Computed values

| crystal | symmetry | case | theory | result | experimental value |
|---|---|---|---|---|---|
| alpha-SnO | P4/nmm | +3.6% biaxial strain in the (001) plane, other dimensions held | PBE+D3(BJ) | lowest optical phonon at the zone centre (negative if imaginary) 100.2 cm⁻¹ | - |
| CaTiO3 | P4mm | - | GGA-PBEsol | lowest optical phonon at the zone centre (negative if imaginary) 138.8 cm⁻¹; mean electronic relative permittivity 5.436; long-wavelength refractive index (mean over directions) 2.332; birefringence (extraordinary less ordinary index) -0.134 | CaTiO3 (perovskite, Pnma): electronic permittivity = 6.3, refractive index = 2.38 (at 589 nm, mean index), size of the birefringence = 0.017 (at 589 nm) |
| hexagonal AcI3 (actinium iodide) | P63/m, No. 176 | - | r2SCAN+D4 | lowest optical phonon at the zone centre (negative if imaginary) 52.17 cm⁻¹; mean electronic relative permittivity 4.567; long-wavelength refractive index (mean over directions) 2.137; birefringence (extraordinary less ordinary index) 0.079 | - |
| rhombohedral HfZrO4 (HZO) | R-3m, No. 166 | under 6 GPa pressure | r²SCAN | lowest optical phonon at the zone centre (negative if imaginary) 115.3 cm⁻¹ | - |
| monoclinic NiCoFe2 | P2/m, No. 10 | - | MACE-MPA-0 (machine-learned potential) | lowest optical phonon at the zone centre (negative if imaginary) 97.27 cm⁻¹ | - |
| ZrS2 (zirconium disulfide) | - | 2D sheet | GGA-PBE | lowest optical phonon at the zone centre (negative if imaginary) 145.7 cm⁻¹ | - |
| CdGe2Br6 | P-3m1 | - | rVV10 | lowest optical phonon at the zone centre (negative if imaginary) 17.56 cm⁻¹ | - |
| monoclinic GeSi5 | P2/m, No. 10 | - | SevenNet-0 (machine-learned potential) | lowest optical phonon at the zone centre (negative if imaginary) 88.80 cm⁻¹ | - |
| AgCu5Al2 | R-3m | - | PET-OMat-S (machine-learned potential) | lowest optical phonon at the zone centre (negative if imaginary) 61.09 cm⁻¹ | - |
| Li4AgCuBi2 | R3m | - | PET-OMat-S (machine-learned potential) | lowest optical phonon at the zone centre (negative if imaginary) 31.99 cm⁻¹ | - |
| Ge5SnN8 | Pm | - | PET-OMAD-S (machine-learned potential) | lowest optical phonon at the zone centre (negative if imaginary) 62.84 cm⁻¹ | - |
| orthorhombic In2TeS | Fmmm, No. 69 | - | GGA-PBEsol | lowest optical phonon at the zone centre (negative if imaginary) -41.42 cm⁻¹ | - |
| orthorhombic In2Sc2YN5 | Imm2, No. 44 | - | r²SCAN | lowest optical phonon at the zone centre (negative if imaginary) 102.8 cm⁻¹; mean electronic relative permittivity 8.354; long-wavelength refractive index (mean over directions) 2.890 | - |
| trigonal MgBaRb2P2O8 | P-3m1, No. 164 | - | SevenNet-0+D3(BJ) (machine-learned potential) | lowest optical phonon at the zone centre (negative if imaginary) 17.99 cm⁻¹ | - |
| hexagonal GeSi2C3 | P63mc, No. 186 | at the lattice parameters of TiSi2C3 | GGA-PBEsol | lowest optical phonon at the zone centre (negative if imaginary) 102.5 cm⁻¹; mean electronic relative permittivity 7.581; long-wavelength refractive index (mean over directions) 2.753; birefringence (extraordinary less ordinary index) 0.091 | - |
| tetragonal CuTa2 | P4/mmm, No. 123 | - | GGA-PBEsol | lowest optical phonon at the zone centre (negative if imaginary) 52.02 cm⁻¹ | - |